With HSE06, we obtain for YInSTe (R3m, No. 160) a calculated lowest direct bandgap of 2.533 eV.

With r2SCAN, we obtain for MgAl4 (I4/m, No. 87) a phonon resistivity ρ_ph perpendicular to c at T = 300 K of 3.987 μΩ-cm, a ρ_ph(300 K) along c of 3.469 μΩ-cm, a λ of 0.430 and an electronic mean free path ℓ at 300 K of 18.46 nm.